Calculated properties

BeSiSb2 [I-42d, No. 122], (110) facet, 10.2-Å-thick slab
functional: LDA
remark: doubtful: it includes the strain energy of another functional's geometry
surface energy: 1.0 J/m2

CaRuBN [P4/nmm, No. 129]
functional: vdW-DF3-opt1
density of states within about 0.4 eV of the Fermi level: 0.520 states/eV per atom

ZrMoZn4 [F-43m, No. 216]
functional: PBEsol
density of states within about 0.4 eV of the Fermi level: 0.636 states/eV per atom

HfSn3S2Se6 [P2/m]
functional: HSE06+D3(BJ)
calculated widest gap near the Fermi level: 0.310 eV
calculated gap between filled and empty levels: 0.310 eV

Co2PtAl3, (110) slab, ~8 Å thick, indexed on the ordered crystal's axes, outermost Al replaced by Ru
functional: HISS
magnetic moment: 1.1 μB/atom

SrAg5Se4 [Immm], (100) surface, 8.4 Å film
functional: HSE06
electron affinity: 3.9 eV

Cu2SiSeTe2 [Cmc21, No. 36]
functional: r2SCAN
onset of strong absorption (10 per μm): 1.162 eV
reflectance at 589 nm: 36.34 %
refractive index at 589 nm: 3.595
extinction coefficient at 589 nm: 1.214
refractive index at 193 nm: 2.072
extinction coefficient at 193 nm: 2.073

HfZrWIr [F-43m]
functional: r2SCAN-L
density of states within about 0.4 eV of the Fermi level: 0.857 states/eV per atom

Sc3Co2Pd [P4/mmm, No. 123]
functional: r2SCAN+rVV10
density of states within about 0.2 eV of the Fermi level: 0.346 states/eV per atom
spin polarisation near the Fermi level: 50.85 %
largest spin moment on one atom: 1.238 μB

CoPt4Ni3Si4 [Pm, No. 6], neutral vacancy on the Si sublattice (next to 2 Co, 4 Ni and 3 Pt), 24-atom supercell, elemental reference states
functional: r2SCAN
formation energy: 2.8 eV

La5RuSn2 [Pbam, No. 55]
functional: r2SCAN
volume: 32 Å³/atom

HfCoGe [P-62m]
functional: r2SCAN
volume: 15 Å³/atom